| Compound | Space group | System | Theory | Result |
|---|---|---|---|---|
| ScInN2 | P-3m1 | - | GW (G₀W₀@PBEsol) | calculated band gap 1.63 eV |
| InAl3P2As2 | R3m | under an applied pressure of 4 GPa | GGA-PBEsol | volume 21.8 Å³ per atom |